DFT results

IrNi3Sc2Ge4 in P-4m2 | r²SCAN | ε_2 at 3 eV excluding the intraband (Drude) term: 13 | ε_2 at 5 eV excluding the intraband (Drude) term: 9.6
RuWTa2 in Fm-3m | r²SCAN | elastic tensor component C11: 499 GPa | elastic tensor component C12: 153 GPa | elastic tensor component C44: 107 GPa
Ir2MgY2 in C2/c | r²SCAN | calculated band gap E_g: 0.00 eV
Ni4Cu3YO12 in Im-3 | r²SCAN | site-averaged Ni spin moment (incl. induced contributions): 1 Bohr magnetons
Mg4RuGa5 in I4mm | r²SCAN | Fermi-level DOS projected onto Ru 4d orbitals (per eV per Ru atom): 0.19 | Fermi-level DOS projected onto Ga 4s orbitals (per eV per Ga atom): 0.040 | Fermi-level DOS projected onto Ga 4p orbitals (per eV per Ga atom): 0.17
Pt2ZrSc in Amm2 | r²SCAN | average Sc Bader charge: 1.68 e | average Zr Bader charge: 1.77 e | average Pt Bader charge: -1.72 e
HfTa2Se6 in C2/m | r²SCAN+rVV10 | Fermi-level DOS projected onto Hf 5d orbitals (per eV per Hf atom): 0.28 | Fermi-level DOS projected onto Ta 5d orbitals (per eV per Ta atom): 1.44 | Fermi-level DOS projected onto Se 4p orbitals (per eV per Se atom): 0.20
RhInSr2O5 in Cmc21 | r²SCAN | rigidity modulus: 40.3 GPa | Young's modulus: 106 GPa | Poisson's coefficient ν: 0.32 | density: 6.27 g cm⁻³ | hydrostatic bulk modulus: 82.6 GPa | elastic anisotropy (universal index): 2.4